{"formula": "TaWMo₂Se₈ (tantalum tungsten molybdenum selenide)", "sg": "Imm2, orthorhombic", "case": "Sc dopant on a Mo site (Sc_{Mo}), 1 of 4 replaced", "xc": "HSE06+D3(BJ)", "remark": "doubtful: the cells may differ in a second way, such as a distortion that only some of them made, so their differences needn't come from the stated change", "DOS within ~0.4 eV of EF [states/eV per atom]": 0.313}
{"formula": "Ba-Sr-Ga-Al compound Ba₄SrGaAl₅", "sg": "P6̄m2, hexagonal", "case": "neutral Al vacancy (V_{Al}) (3-fold site), 33-atom supercell, referenced to the pure elements", "xc": "PET-OMat-S (machine-learned potential)", "E_f [eV]": 1.2}